| formula | functional | work of separation (WoS) [J m⁻²] | work of adhesion (capped at twice the metal surface energy) [J m⁻²] | contact angle θ [°] | interlayer distance at the interface [Å] |
|---|---|---|---|---|---|
| TiAl (101) bonded to Ti-ended Ti2GaC (0001) | r²SCAN+rVV10 | 4.10 | 4.09 | 0 | 2.46 |